r2SCAN+rVV10 gives the (101) surface of C12H12F4O8Zn (P-1) (ending in H (out of HF) over H, half a plane of H2C2O2, F (out of HF) and H2CF, from the bulk band edges) an IP of 5.8 eV.
r2SCAN with HSE06 band edges predicts that C on N's site in Mg4ZrN4 (P-1) (site 2i at 0.5 0.8 0.9, in the growth that favours it most) has a formation energy (charge 0, Fermi level at VBM) of 1.93 eV and a formation energy (charge -1, Fermi level at VBM) of 3.26 eV.
DFT (r2SCAN) gives the VMgBiO₅(010) surface (P2₁/c) (terminated by O over O, from the bulk band edges) a CBM depth below vacuum of 4.7 eV.
r2SCAN with HSE06 band edges gives an interstitial H atom in Mg₂Li₂P₃O₉N (P2₁3) (Δμ at the growth limit of lowest defect ΔHf) a defect formation energy with EF halfway between the VBM and CBM of 1.69 eV.
hybrid DFT (HSE06) predicts that the FeCsCl₄(100) surface (Pnma) (terminated by Cl over Cs, from the bulk band edges) has an IP of 7.7 eV.
DFT (r2SCAN) predicts that the (010) surface of La2Ag3Ga (Pmm2) (ending in half a plane of LaAg2 over LaAgGa) has a Δz of surface La (positive away from the slab center) of -0.33 Å.
DFT (r2SCAN) predicts that a substitutionally disordered alloy of ScₓZr₁₋ₓIr₃B₄ (x = 0.5) (P6₃/m) has a mixing enthalpy of -4.7 meV atom⁻¹, an Ω (regular solution model) of -0.150 eV per shared site, a spin magnetisation per atom of 0.00 μB per atom, a crystal density of 13.14 g cm⁻³ and a volume expansion relative to Vegard's rule of 0.0 %.
r2SCAN+U predicts that the VNiO₃(001) surface (P1̄) (terminated by Ni over 3 O) has a surface energy of 1.2 J/m2.
DFT (r2SCAN) predicts that the C15 Laves phase Rh₂Ba(100) surface (terminated by Ba over 2 Rh) has a vacuum work function of 2.2 eV.
DD-RSH-CAM predicts that Li incorporated on the Sr sublattice in Sr₇ZrB₆O₁₈ (R3̄) (Wyckoff site 18f, x = 0.04, y = 0.46, z = 0.32) (remark: further charges may be stable) has a trap level Et − Ev (1-/0) of 2.50 eV and a trap depth Ec − Et (1-/0) of 5.57 eV.
r2SCAN+rVV10 predicts that C6H10CdN4O8S2 (P21/c) has a d_interlayer (bulk) of 8.58 Å and a min. interlayer contact length of 2.12 Å.
r2SCAN+rVV10 gives the (100) surface of In4Se3S2 (C2/m) (ending in half a plane of Se over In) a surface energy of 0.3 J/m2.